{"compound": "Nb2Mo2S3Se2Te3", "space_group": "Pm, #6", "method": "PBE+D3(BJ)", "mean atomic volume [A^3/atom]": 21.0}